1. tin(IV) selenide, two-dimensional crystal, +2.4% uniaxial strain in its plane, at right angles to a shortest lattice vector, other dimensions held: HSE06@PBE ionisation energy 6.54 eV